Computed values

a (101)-oriented Sr3Co2O4Cl2 surface (I4/mmm) (7.6 Å film) was studied in GGA-PBEsol, where its magnetic moment per atom equals 0.42 μ_B/atom. Within PBEsol+DMFT, Sr4Mn3ReSi4 (I-42m) is found to have a computed energy band gap of 0.00 eV. Within rev-vdW-DF2, a 2D slab of Pd5SnSe2 (I4/mmm) (1 layer) (remark: doubtful: it includes the strain energy of another functional's geometry) is found to have a formation energy from the elements of -0.24 eV/atom. A S atom occupying a Te lattice site (site 1 of 3) in ordered Hg0.2Zn0.8Te (I-4m2) (1 in 25) was studied in HSE, where its computed max. energy gap near EF equals 1.509 eV and its computed HOMO-LUMO gap equals 1.509 eV. Fe substituting for Cr in CrCu3Se4 (P-43m) (1 in 4) was studied in HISS, where its total spin moment ms of the cell equals 6 Bohr magnetons and its largest atomic spin magnetic moment equals 3.620 Bohr magnetons. a (010)-oriented Au3In2Bi surface (Cmcm) (11.5 Å film) was studied in DFT-LDA (remark: doubtful: it includes the strain energy of another functional's geometry), where its specific surface energy equals 0.91 J/m2. O substituting for N (site 4 of 4) in GaAl3N4 (Cc) (1 in 16) was studied in MACE-MPA-0 (machine-learned potential), where its substitution energy equals -2.16 eV. Within r²SCAN, a (100)-oriented MgGa2Al2 surface (I4/mmm) (8.2 Å film) is found to have an electron work function of 4.39 eV.